First-principles data

| Formula | Symmetry | Method | Result |
|---|---|---|---|
| orthorhombic ZrAuLi2 | Pmm2 | DFT (r2SCAN) | density of states within about 0.2 eV of the Fermi energy 0.581 states/eV per atom; mean carrier speed at the Fermi energy 4.015 10⁵ m/s; isotropically averaged Drude plasma energy 4.001 eV; orientation-averaged ρλ product 14.55 10⁻¹⁶ Ω m² |
| rhombohedral Al5P3Bi2 | R3m | DFT-LDA | density of states within about 0.2 eV of the Fermi energy 0.092 states/eV per atom |